crystal  system  functional  remark  ¹⁷O NMR quadrupolar coupling parameter C_Q [MHz]
low-density amorphous structure of InGaZnO<sub>4</sub> at 5.53 grams per cubic centimetre  O atom (bonded to 2 In, 1 Ga and 1 Zn at 1.89 to 2.26 Å), quenched structure 7, no defects  r²SCAN with semicore states  such values missed their lab check; a learned potential made the glass  -2.17